According to r2SCAN+rVV10, RuCp2 adsorbed on hydroxylated monoclinic HfO2(-111), with 2.3 terminal OH, 2.3 bridging OH and 2.3 H2O per nm² (coverage 0.76 per nm², intact) has a sum of the net atomic Bader charges over the adsorbate of 0.05 e and an E_vac(after adsorption) − E_vac(before adsorption) of -0.66 eV. At the rev-vdW-DF2 level, CH3C(O)CHC(CH2)O adsorbed on Ru(0001) shows a Bader net charge Q_ads of -0.91 e, an adsorption-induced work function change at a coverage of one adsorbate per 1.02 nm² of -0.68 eV and a top harmonic vibrational frequency of the adsorbed species of 3092 1/cm. According to r2SCAN+rVV10, TiBr4 adsorbed on monolayer MoS2 (freestanding) (coverage 0.72 per nm², intact) has a sum of the net atomic Bader charges over the adsorbate of 0.01 e and an E_vac(after adsorption) − E_vac(before adsorption) of -0.03 eV. According to rev-vdW-DF2, BH adsorbed on Mo(110) with an O precoverage of 8.0 nm⁻² (1.12 nm² cell) has a Bader net charge Q_ads of -0.46 e, a ΔWF on adsorption of 0.20 eV and a top harmonic vibrational frequency of the adsorbed species of 2514 1/cm. At the rev-vdW-DF2 level, CHCHC adsorbed on N/Ti-terminated TiN(100) shows a Bader net charge Q_ads of -0.65 e, an adsorption-induced work function change at a coverage of one adsorbate per 1.07 nm² of 0.44 eV and a top harmonic vibrational frequency of the adsorbed species of 3000 1/cm. According to r2SCAN+rVV10, tricarbonyl(1,3-cyclohexadiene)ruthenium adsorbed on hydroxylated monoclinic ZrO2(-111), with 4.5 bridging OH per nm² (coverage 0.75 per nm², intact) has a sum of the net atomic Bader charges over the adsorbate of -0.02 e and an E_vac(after adsorption) − E_vac(before adsorption) of -0.38 eV. According to r2SCAN+rVV10, Cl2 adsorbed on Si(100)-(2×1), with one NH2 and one H on each dimer, and every NH2 on the same side of the row (coverage 0.85 per nm², intact) (remark: at best metastable, as a reacted form is lower in r2SCAN+rVV10) has a sum of the net atomic Bader charges over the adsorbate of -0.30 e and an E_vac(after adsorption) − E_vac(before adsorption) of 0.80 eV. At the r2SCAN+rVV10 level, Cu(C5H7O2)2 on hydroxylated α-Al2O3(0001) with 15.3 bridging OH per nm² (coverage 0.73 per nm², intact) shows a sum of the net atomic Bader charges over the adsorbate of 0.00 e, an E_vac(after adsorption) − E_vac(before adsorption) of -0.08 eV and a magnitude of the net Hirshfeld spin moment on the adsorbate of 0.99 μ_B.